A Si atom (bonded to 3 Si at 2.35 to 2.42 Å; 3.5 Å from the defect's centre; 6.8 Å into the Si from the other interface) at a Si vacancy (charge -2; 8.6 Å into the Si from the interface) in a stack of SiO2/Si(110) was studied in r2SCAN ΔSCF on HSE06 geometries (remark: atoms' shifts narrowly missed their lab check; one small model of the interface; the frozen core made Si's shifts 12% too large in test molecules), where its ΔBE(Si 2p) vs. the interior mean of defect-free Si equals -1.06 eV.
Within r2SCAN ΔSCF on HSE06 geometries, a Si atom (bonded to 4 C at 1.85 to 1.93 Å; 1.8 Å from the defect's centre; 1.4 Å into the 4H-SiC from the interface at the C face (000-1) of 4H-SiC) at a C dangling bond (backed by three Si) (charge 0; spin moment 1 μB; 1.0 Å into the 4H-SiC from the interface at the C face (000-1) of 4H-SiC) in a stack of nitrided SiO2 on the polar faces of 4H-SiC (remark: atoms' shifts narrowly missed their lab check; one small model of the interface; the mean of any spin-split line; the frozen core made Si's shifts 12% too large in test molecules) is found to have a ΔBE (Si 2p, same atom, with defect minus without) of -0.06 eV.
Within PBEsol ΔSCF on r2SCAN geometries, a substitutional Ga dopant neighboring a substitutional Au dopant (GaSi–AuSi) in Si (charge -2, atom: Si with 3 Si at 2.32 to 2.36 Å and 1 Au at 2.36 Å, 2.4 Å from the defect) (remark: such values missed their lab check; one k-point can split like atoms by about 0.3 eV; the frozen core may make Si's shifts 10 to 20% too large) is found to have a Si 2p core-level shift relative to the perfect crystal of -1.08 eV.
Within PBEsol ΔSCF on HSE06 geometries, a Si atom (bonded to 3 O at 1.61 to 1.62 Å and 1 Si at 2.35 Å; bonded to the added O; 0.1 Å into the Si from the Si/SiO2 interface at the channel's upper face) at interstitial O (charge 0; 1.4 Å into the amorphous SiO2 from the Si/SiO2 interface at the channel's upper face) in a stack of HfO2/SiO2 on Si(001) (remark: atoms' shifts narrowly missed their lab check; one small model of the interface; atoms move off their sites; the frozen core made Si's shifts 12% too large in test molecules) is found to have a ΔBE (Si 2p, same atom, with defect minus without) of 0.41 eV, an initial-state contribution to the Si 2p core-level shift relative to the same atom without the defect of -0.11 eV and a Si 2p chemical shift due to final-state effects, relative to the same atom in the defect-free system of 0.52 eV.
Within HSE06 ΔSCF, a Si atom (bonded to 3 O at 1.59 Å and 1 F at 1.64 Å; bonded to the added F; 1.7 Å into the amorphous SiO2 from the interface) at an O vacancy with added F (charge +1; 0.5 Å into the amorphous SiO2 from the interface) in a stack of amorphous SiO2 on amorphous InGaZnO4 (model 2) (remark: atoms' shifts narrowly missed their lab check; one small model of the interface; includes a wider rearrangement of the stack; the frozen core made Si's shifts 12% too large in test molecules) is found to have a ΔBE (Si 2p, same atom, with defect minus without) of 1.05 eV.
A Si atom (bonded to 3 Si at 2.33 to 2.34 Å and 1 Ge at 2.37 Å; 2.6 Å from the defect's centre; 8.9 Å into the Si0.75Ge0.25 from the interface) at interstitial H (charge -1; 8.9 Å into the Si0.75Ge0.25 from the interface) in a stack of SiO2/Si0.75Ge0.25(001) strained to Si was studied in PBEsol ΔSCF on HSE06 geometries (remark: atoms' shifts narrowly missed their lab check; one small model of the interface; the alloy is an ordered stand-in; the frozen core made Si's shifts 12% too large in test molecules), where its Si 2p XPS chemical shift relative to the average binding energy inside defect-free Si0.75Ge0.25 equals -0.44 eV, its initial-state Si 2p CLS vs. the mean line of the defect-free Si0.75Ge0.25 interior equals -0.41 eV and its screening contribution to the Si 2p core-level shift, referenced to the average inside the Si0.75Ge0.25 without the defect equals -0.03 eV.
The Ir interstitial (Ir_{i}) in 4H-SiC (4H polytype, charge +3, atom: Si with 4 C at 1.75 to 2.04 Å and 1 Ir at 2.20 Å, 2.2 Å from the defect) was studied in HSE06 ΔSCF on r2SCAN geometries (remark: such values missed their lab check; the frozen core may make Si's shifts 10 to 20% too large), where its Si 2p binding energy shift with respect to the corresponding site in the pristine bulk equals 2.19 eV and its Si 2p XPS chemical shift vs. the mean of all silicon sites in the defect-free crystal equals 2.21 eV.
Within PBEsol ΔSCF on HSE06 geometries, a Si atom (bonded to 1 H at 1.61 Å, 1 Si at 2.31 Å and 3 Ge at 2.36 to 2.62 Å; bonded to the added H; 8.0 Å into the Si0.5Ge0.5 from the other interface) at interstitial H (charge -1; 7.9 Å into the Si0.5Ge0.5 from the interface) in a stack of heteroepitaxial Si0.5Ge0.5 on Si(001) constrained to the substrate's in-plane lattice constant (remark: atoms' shifts narrowly missed their lab check; one small model of the interface; the frozen core made Si's shifts 12% too large in test molecules) is found to have a Si 2p XPS chemical shift relative to the average binding energy inside defect-free Si0.5Ge0.5 of -0.40 eV, an initial-state Si 2p CLS vs. the mean line of the defect-free Si0.5Ge0.5 interior of -0.43 eV and a screening contribution to the Si 2p core-level shift, referenced to the average inside the Si0.5Ge0.5 without the defect of 0.03 eV.